Simulation summary

When a Ga atom (bonded to 4 O; 3.61 Å from the defect) at an O vacancy holding two H (charge 0; as two H on metals; the missing O was bonded to 2 In, 1 Ga and 1 Zn; nearest metals In at 2.0 Å, Ga at 2.3 Å, Zn at 2.6 Å, In at 2.6 Å and Zn at 3.5 Å) in amorphous InGaZnO4 of low density (4.75 g/cm³) is calculated with r2SCAN (remark: not checked against measurements; a learned potential made the glass; includes a lasting rearrangement of the glass; with the core hole its sign may differ), the initial-state Ga 1s core-level binding energy shift relative to the Ga average in the defect-free film is 0.28 eV and the initial-state chemical shift of the Ga 1s XPS binding energy from the same atom's defect-free value is 0.25 eV.
We ran r2SCAN on a Ga atom (bonded to 4 O; 2.37 Å from the defect) at interstitial H (charge -1; as a hydroxyl; nearest metals Ga at 2.4 Å, Zn at 2.6 Å, In at 3.0 Å, Ga at 3.1 Å and Ga at 3.5 Å) in amorphous mixed oxide of indium, gallium and zinc in the atomic proportions 1:2:1 (remark: not checked against measurements; a learned potential made the glass; it may ionize in a larger cell; metals trap two of the electrons, and in HSE06 such forms are almost never as stable as charge +1; without the cell's charged background, about 0.2 eV higher per unit of positive charge; with the core hole its sign may differ) and found that its initial-state Ga 1s core-level binding energy shift relative to the Ga average in the defect-free film is 0.32 eV and its initial-state chemical shift of the Ga 1s XPS binding energy from the same atom's defect-free value is 0.44 eV.
We ran r2SCAN on a Ga atom (bonded to 4 O; 2.59 Å from the defect) at interstitial H (charge -1; as a hydroxyl; nearest metals Ga at 2.5 Å, Ga at 2.6 Å, In at 2.7 Å, In at 3.2 Å and Ga at 3.2 Å) in amorphous In-Ga-O with In:Ga = 1:2 (remark: not checked against measurements; a learned potential made the glass; metals trap two of the electrons, and in HSE06 such forms are almost never as stable as charge +1; without the cell's charged background, about 0.2 eV higher per unit of positive charge; with the core hole its sign may differ) and found that its initial-state Ga 1s core-level binding energy shift relative to the Ga average in the defect-free film is 0.43 eV and its initial-state chemical shift of the Ga 1s XPS binding energy from the same atom's defect-free value is 0.03 eV.
We ran r2SCAN on a Ga atom (bonded to 5 O; to 4 O without the defect; 3.55 Å from the defect) at an O vacancy with one H 2.9 Å away (charge -1; as H on metal; the missing O was bonded to 3 Ga; the metals nearest to the vacant site are Ga at 1.3 Å, Ga at 1.6 Å, Ga at 2.6 Å, Ga at 3.5 Å and Ga at 3.5 Å) in non-crystalline Ga2O3 (remark: not checked against measurements; a learned potential made the glass; metals trap two of the electrons; without the cell's charged background, about 0.2 eV higher per unit of positive charge; with the core hole its sign may differ) and found that its initial-state Ga 1s core-level binding energy shift relative to the Ga average in the defect-free film is -0.10 eV and its initial-state chemical shift of the Ga 1s XPS binding energy from the same atom's defect-free value is -0.62 eV.
We ran r2SCAN on a Ga atom (bonded to 4 O and 1 H; to 4 O without the defect; 1.81 Å from the defect) at interstitial H (charge -1; as H on metal; nearest metals Zn at 1.7 Å, Ga at 1.8 Å, In at 2.6 Å, Ga at 3.0 Å and Zn at 3.0 Å) in amorphous mixed oxide of indium, gallium and zinc in the atomic proportions 2:1:3 (remark: not checked against measurements; a learned potential made the glass; usually not the lowest form at this charge; without the cell's charged background, about 0.2 eV higher per unit of positive charge; with the core hole its sign may differ) and found that its initial-state Ga 1s core-level binding energy shift relative to the Ga average in the defect-free film is -0.34 eV and its initial-state chemical shift of the Ga 1s XPS binding energy from the same atom's defect-free value is -0.20 eV.
We ran r2SCAN on a Ga atom (bonded to 4 O; to 5 O without the defect; 2.31 Å from the defect) at an O vacancy (charge +2; the missing O was bonded to 1 In and 2 Ga; nearest metals Ga at 1.9 Å, Ga at 2.3 Å, In at 2.5 Å, In at 3.0 Å and Ga at 3.2 Å) in amorphous mixed oxide of indium, gallium and zinc in the atomic proportions 2:3:1 (remark: not checked against measurements; a learned potential made the glass; without the cell's charged background, about 0.2 eV higher per unit of positive charge; with the core hole its sign may differ) and found that its initial-state Ga 1s core-level binding energy shift relative to the Ga average in the defect-free film is 0.33 eV and its initial-state chemical shift of the Ga 1s XPS binding energy from the same atom's defect-free value is 0.56 eV.
When a Ga atom (neighbours O at 1.82, 1.83, 1.84 and 1.98 Å; nearest metal Ga at 2.78 Å; 1.79 Å from the defect) at an O vacancy (charge +2; the missing O was bonded to 1 In and 2 Ga; nearest metals Ga at 1.8 Å, In at 2.4 Å, Ga at 2.7 Å, Ga at 3.2 Å and In at 3.6 Å) in amorphous In-Ga-Zn oxide (In:Ga:Zn = 1:1:2) is calculated with r2SCAN (remark: not checked against measurements; a learned potential made the glass; without the cell's charged background, about 0.2 eV higher per unit of positive charge; with the core hole its sign may differ), the initial-state Ga 1s core-level binding energy shift relative to the Ga average in the defect-free film is 0.61 eV and the initial-state chemical shift of the Ga 1s XPS binding energy from the same atom's defect-free value is 0.61 eV.
When a Ga atom (neighbours O at 1.82, 1.87 and 1.94 Å; H at 1.57 Å; nearest metal Ga at 3.14 Å; 1.57 Å from the defect) at an O vacancy holding two H (charge +2; as one H on metal and a hydroxyl; the missing O was bonded to 2 Ga and 1 Zn; nearest metals Ga at 1.9 Å, Ga at 2.2 Å, Zn at 2.6 Å, Ga at 3.0 Å and Ga at 3.6 Å) in amorphous In-Ga-Zn oxide (In:Ga:Zn = 1:4:1) is calculated with r2SCAN (remark: not checked against measurements; a learned potential made the glass; without the cell's charged background, about 0.2 eV higher per unit of positive charge; with the core hole its sign may differ), the initial-state Ga 1s core-level binding energy shift relative to the Ga average in the defect-free film is 0.56 eV and the initial-state chemical shift of the Ga 1s XPS binding energy from the same atom's defect-free value is 0.54 eV.
When a Ga atom (bonded to 4 O; 3.26 Å from the defect) at an O vacancy (charge +2; the missing O was bonded to 2 Ga and 1 Zn; nearest metals Ga at 1.6 Å, Ga at 2.0 Å, Zn at 2.4 Å, Ga at 3.3 Å and Zn at 3.3 Å) in amorphous mixed oxide of indium, gallium and zinc in the atomic proportions 1:3:6 is calculated with r2SCAN (remark: not checked against measurements; a learned potential made the glass; includes a lasting rearrangement of the glass; without the cell's charged background, about 0.2 eV higher per unit of positive charge; with the core hole its sign may differ), the initial-state Ga 1s core-level binding energy shift relative to the Ga average in the defect-free film is 0.74 eV and the initial-state chemical shift of the Ga 1s XPS binding energy from the same atom's defect-free value is 0.20 eV.
We ran r2SCAN on a Ga atom (bonded to 5 O; 3.27 Å from the defect) at an O vacancy holding two H (charge +2; as one H on metal and a hydroxyl; the missing O was bonded to 2 In and 1 Zn; nearest metals In at 1.8 Å, Zn at 2.5 Å, Zn at 2.7 Å, In at 2.8 Å and Zn at 3.2 Å) in amorphous mixed oxide of indium, gallium and zinc in the atomic proportions 2:1:2 (remark: not checked against measurements; a learned potential made the glass; the structure isn't a minimum in HSE06; includes a lasting rearrangement of the glass; without the cell's charged background, about 0.2 eV higher per unit of positive charge; with the core hole its sign may differ) and found that its initial-state Ga 1s core-level binding energy shift relative to the Ga average in the defect-free film is 0.16 eV and its initial-state chemical shift of the Ga 1s XPS binding energy from the same atom's defect-free value is 0.02 eV.
We ran r2SCAN on a Ga atom (bonded to 4 O; 3.36 Å from the defect) at an O vacancy (charge +2; the missing O was bonded to 4 Zn; nearest metals Zn at 2.3 Å, Zn at 2.5 Å, Zn at 2.7 Å, Zn at 2.7 Å and Ga at 3.3 Å) in amorphous Ga-Zn-O with Ga:Zn = 1:1 (remark: not checked against measurements; a learned potential made the glass; without the cell's charged background, about 0.2 eV higher per unit of positive charge; with the core hole its sign may differ) and found that its initial-state Ga 1s core-level binding energy shift relative to the Ga average in the defect-free film is -0.12 eV and its initial-state chemical shift of the Ga 1s XPS binding energy from the same atom's defect-free value is -0.14 eV.
When a Ga atom (with a share of the trapped electrons; neighbours O at 1.96, 2.00 and 2.15 Å; nearest metal In at 2.96 Å; 3.25 Å from the defect) at an O vacancy holding one H (charge -1; as H on metal; the missing O was bonded to 3 Ga; nearest metals Ga at 2.0 Å, Ga at 2.2 Å, Ga at 2.2 Å, Ga at 3.4 Å and In at 3.5 Å) in amorphous In-Ga-O with In:Ga = 1:5 is calculated with r2SCAN (remark: not checked against measurements; a learned potential made the glass; it may ionize in a larger cell; metals trap two of the electrons, and in HSE06 such forms are almost never as stable as charge +1; without the cell's charged background, about 0.2 eV higher per unit of positive charge; with the core hole its sign may differ), the initial-state Ga 1s core-level binding energy shift relative to the Ga average in the defect-free film is -0.16 eV and the initial-state chemical shift of the Ga 1s XPS binding energy from the same atom's defect-free value is -1.01 eV.
We ran r2SCAN on a Ga atom (bonded to 5 O; to 4 O without the defect; 2.76 Å from the defect) at interstitial H (charge -1; as H on metal; nearest metals In at 1.8 Å, Ga at 2.0 Å, Zn at 2.0 Å, Ga at 2.8 Å and Ga at 3.1 Å) in amorphous mixed oxide of indium, gallium and zinc in the atomic proportions 3:2:1 (remark: not checked against measurements; a learned potential made the glass; usually not the lowest form at this charge; without the cell's charged background, about 0.2 eV higher per unit of positive charge; with the core hole its sign may differ) and found that its initial-state Ga 1s core-level binding energy shift relative to the Ga average in the defect-free film is 0.41 eV and its initial-state chemical shift of the Ga 1s XPS binding energy from the same atom's defect-free value is 0.00 eV.
When a Ga atom (bonded to 4 O; 3.25 Å from the defect) (the highest in shift of 3 such) at interstitial H (charge -1; as a hydroxyl; nearest metals Ga at 2.4 Å, Zn at 2.4 Å, In at 2.7 Å, Ga at 3.0 Å and Ga at 3.0 Å) in amorphous mixed oxide of indium, gallium and zinc in the atomic proportions 1:3:2 is calculated with r2SCAN (remark: not checked against measurements; a learned potential made the glass; metals trap two of the electrons, and in HSE06 such forms are almost never as stable as charge +1; without the cell's charged background, about 0.2 eV higher per unit of positive charge; with the core hole its sign may differ), the initial-state Ga 1s core-level binding energy shift relative to the Ga average in the defect-free film is 0.14 eV and the initial-state chemical shift of the Ga 1s XPS binding energy from the same atom's defect-free value is 0.05 eV.
We ran r2SCAN on a Ga atom (bonded to 4 O; 2.51 Å from the defect) at an O vacancy holding two H (charge +2; as one H on metal and a hydroxyl; the missing O was bonded to 2 Ga and 1 Zn; nearest metals Ga at 1.7 Å, Zn at 2.0 Å, Ga at 2.5 Å, Zn at 2.9 Å and Ga at 3.1 Å) in amorphous Ga-Zn-O with Ga:Zn = 2:1 (remark: not checked against measurements; a learned potential made the glass; includes a lasting rearrangement of the glass; without the cell's charged background, about 0.2 eV higher per unit of positive charge; with the core hole its sign may differ) and found that its initial-state Ga 1s core-level binding energy shift relative to the Ga average in the defect-free film is 0.28 eV and its initial-state chemical shift of the Ga 1s XPS binding energy from the same atom's defect-free value is -0.06 eV.
When a Ga atom (bonded to 4 O; 3.74 Å from the defect) at interstitial H (charge -1; as a hydroxyl; nearest metals Zn at 2.5 Å, Ga at 2.5 Å, Ga at 2.6 Å, Ga at 2.6 Å and Ga at 2.8 Å) in amorphous Ga-Zn-O with Ga:Zn = 5:1 is calculated with r2SCAN (remark: not checked against measurements; a learned potential made the glass; metals trap two of the electrons; without the cell's charged background, about 0.2 eV higher per unit of positive charge; with the core hole its sign may differ), the initial-state Ga 1s core-level binding energy shift relative to the Ga average in the defect-free film is -0.01 eV and the initial-state chemical shift of the Ga 1s XPS binding energy from the same atom's defect-free value is 0.00 eV.
When a Ga atom (bonded to 5 O; 3.76 Å from the defect) at an O vacancy (charge 0; the missing O was bonded to 3 In and 1 Ga; nearest metals In at 1.8 Å, In at 2.0 Å, Ga at 2.1 Å, In at 2.7 Å and Ga at 3.7 Å) in amorphous In-Ga-O with In:Ga = 3:1 is calculated with r2SCAN (remark: not checked against measurements; a learned potential made the glass; it may ionize in a larger cell; with the core hole its sign may differ), the initial-state Ga 1s core-level binding energy shift relative to the Ga average in the defect-free film is -0.31 eV and the initial-state chemical shift of the Ga 1s XPS binding energy from the same atom's defect-free value is 0.04 eV.
We ran r2SCAN on a Ga atom (bonded to 4 O; to 5 O without the defect; 2.94 Å from the defect) at an O vacancy (charge +2; the missing O was bonded to 1 In and 2 Ga; nearest metals Ga at 1.7 Å, Ga at 1.8 Å, In at 2.1 Å, Ga at 2.9 Å and Ga at 3.2 Å) in amorphous In-Ga-O with In:Ga = 1:1 (remark: not checked against measurements; a learned potential made the glass; includes a lasting rearrangement of the glass; without the cell's charged background, about 0.2 eV higher per unit of positive charge; with the core hole its sign may differ) and found that its initial-state Ga 1s core-level binding energy shift relative to the Ga average in the defect-free film is -0.21 eV and its initial-state chemical shift of the Ga 1s XPS binding energy from the same atom's defect-free value is 0.07 eV.
When a Ga atom (bonded to 5 O; 3.50 Å from the defect) at interstitial H (charge -1; as H on metal; nearest metals In at 1.8 Å, Zn at 2.7 Å, In at 2.9 Å, In at 3.3 Å and Ga at 3.3 Å) in amorphous mixed oxide of indium, gallium and zinc in the atomic proportions 10:1:1 is calculated with r2SCAN (remark: not checked against measurements; a learned potential made the glass; the structure isn't a minimum in HSE06; usually not the lowest form at this charge; without the cell's charged background, about 0.2 eV higher per unit of positive charge; with the core hole its sign may differ), the initial-state Ga 1s core-level binding energy shift relative to the Ga average in the defect-free film is -0.03 eV and the initial-state chemical shift of the Ga 1s XPS binding energy from the same atom's defect-free value is -0.06 eV.
When a Ga atom (neighbours O at 1.82, 1.84 and 1.86 Å; H at 1.68 Å; nearest metal Zn at 2.77 Å; 1.68 Å from the defect) at an O vacancy with one H 4.0 Å away (charge -1; as H on metal; the missing O was bonded to 1 Ga and 2 Zn; the metals nearest to the vacant site are Zn at 1.4 Å, Zn at 1.7 Å, Ga at 2.1 Å, Ga at 3.1 Å and Zn at 3.2 Å) in amorphous Ga-Zn-O with Ga:Zn = 1:2 is calculated with r2SCAN (remark: not checked against measurements; a learned potential made the glass; metals trap two of the electrons, and in HSE06 such forms are almost never as stable as charge +1; without the cell's charged background, about 0.2 eV higher per unit of positive charge; with the core hole its sign may differ), the initial-state Ga 1s core-level binding energy shift relative to the Ga average in the defect-free film is 0.29 eV and the initial-state chemical shift of the Ga 1s XPS binding energy from the same atom's defect-free value is 0.77 eV.